{"formula": "Sc2TaN3", "sg": "Pnma", "xc": "HSE06 hybrid DFT", "calculated band gap [eV]": 0.00}
{"formula": "C2 F5 La1 N4 Sr3 (2 2 -1) surface", "sg": "Cm", "xc": "r2SCAN meta-GGA", "surface energy σ [J m-2]": 0.73}